DFT results

In5PBi2Sb2 (space group R3m) by DFT-r2SCAN (remark: without LO-TO splitting) -> top zone-centre optical mode 291 cm^-1
Sr2RuHgO6 (space group C2/m) by PBEsol+SOC -> calculated band gap 0.00 eV
CaNb2O5 (space group Pmmn) by PBEsol+U -> calculated band gap 0.00 eV
TaWPd6 (space group Cmmm) by MS2 -> density of states within about 0.4 eV of the Fermi energy 0.496 states/eV per atom
BeHgGeTe4 (space group I-4) by SevenNet-0 (machine-learned potential) -> single-crystal elastic constant C44 11.64 GPa, Poisson's ratio (Hill) 0.339, aggregate compressional wave velocity VP 2.566 km/s, speed of sound (shear waves, polycrystal) 1.266 km/s, θD^el 134.6 K
Al4N3P (space group P3m1) by HSEsol -> θD^el 767.0 K
CaY3Pt4Zn2 (space group C2), on the lattice of CaY3Pt4Cd2 by DFT (LDA) -> density of states within about 0.2 eV of the Fermi energy 0.537 states/eV per atom
half-Heusler TaIrGe by DFT-r2SCAN -> hole effective mass mh* harmonically averaged over directions 0.641 m_e